Ti₆SiSb₂ [P6̄2m, No. 189] by DFT-r2SCAN -> formation enthalpy -0.6 eV/atom
Tl₂ZnSnSe₄ [I4̄2m, No. 121] by r2SCAN+rVV10 -> formation enthalpy -0.6 eV/atom
C8H8EuNO9 [P-1] by r2SCAN+rVV10 -> formation enthalpy -0.9 eV/atom
Pd₃ZnB [Cmmm, No. 65] by DFT-r2SCAN -> formation enthalpy -0.3 eV/atom
SrPt2InGe [P4/nmm] by DFT-r2SCAN -> formation enthalpy -0.9 eV/atom
BaHgMnBr4 [P21/m] by r2SCAN+U+rVV10 -> formation enthalpy -1.5 eV/atom
RaZn(CO₃)F₂ [P6₃/m, No. 176] by DFT-r2SCAN -> formation enthalpy -2.5 eV/atom
LuPd₅As [P4/mmm, No. 123] by DFT-r2SCAN -> formation enthalpy -0.8 eV/atom
Tl₃CuMn₂Cl₉ [C2/m, No. 12] by r2SCAN+U -> formation enthalpy -1.3 eV/atom
FeCuAl [P4/nmm, No. 129] by DFT-r2SCAN -> formation enthalpy -0.2 eV/atom
La2RhIr3Ga4 [P-4m2] by DFT-r2SCAN -> formation enthalpy -0.8 eV/atom
Pd₃Cu₁₂Au [P4/mmm, No. 123] by DFT-r2SCAN -> formation enthalpy -0.1 eV/atom
TlIn₂NpBr₆ [R3, No. 146] by r2SCAN+rVV10 -> formation enthalpy -1.2 eV/atom
K₃AuGe₄ [Pmmn, No. 59] by DFT-r2SCAN -> formation enthalpy -0.3 eV/atom
Fr₄MnSb₂Cl₁₂ [R3̄m, No. 166] by r2SCAN+U+rVV10 -> formation enthalpy -1.7 eV/atom
YGaCl₄ [C2/c, No. 15] by r2SCAN+rVV10 -> formation enthalpy -2.0 eV/atom